Q: What does rev-vdW-DF2 give for the reaction H2O* → OH* + H* on Si-terminated PtSi(011) (axes b < a < c) precovered with 15.8 Si per nm² (1.58 nm² cell) (remark: this method missed its lab check on clean surfaces' barriers; the surface itself rearranges; the layer rearranges into a lower form than its reference; an adsorbed state may be short-lived; the search may have missed a lower arrangement of the layer)?
A: The activation energy of the reverse reaction from the separately adsorbed products is 1.78 eV.